r2SCAN ΔSCF on r2SCAN+rVV10 geometries predicts that a surface Cu atom (bonded to 9 Cu, and to 2 C of the adsorbate; 0.1 Å above the adsorbate-free surface's top heavy atom; one of 2 alike) beside intact adsorbed CpH on bare (111)-oriented copper surface (coverage = 1.14/nm2) (remark: its lab check passed, but had no case like this) has a Cu 2p3/2 BE (vs. E<sub>F</sub>, one-point calibration to experiment) of 932.89 eV, a Cu 2p3/2 BE shift from the substrate signal of 0.08 eV, an initial-state contribution to the Cu 2p3/2 core-level shift relative to the substrate peak of 0.14 eV and a final-state relaxation term in BE(Cu 2p3/2) − BE(substrate Cu 2p3/2) of -0.06 eV.